[GGA-PBEsol] α-zinc pyrovanadate (space group C2/c), +3% (001) biaxial strain: E(ε) − E(0) = 7.238 meV per atom, average in-plane normal stress (+ tensile, − compressive) = 2.960 GPa
[BEEF-vdW] Zn5S3SeTe (space group R3m), +3% (10-10) biaxial strain: E(ε) − E(0) = 12.61 meV per atom, average in-plane normal stress (+ tensile, − compressive) = 2.919 GPa
[MACE-MPA-0 (machine-learned potential)] Pd2CuSn4 (space group R-3m), -0.8% biaxial strain in the (10-10) plane: E(ε) − E(0) = 0.599 meV per atom, average in-plane normal stress (+ tensile, − compressive) = -0.563 GPa
[r2SCAN+D3(BJ)-ATM] In3AlNP3 (space group Cm), +1.8% shear strain between [001] and [010]: E(ε) − E(0) = 0.902 meV per atom, shearing stress = 0.765 GPa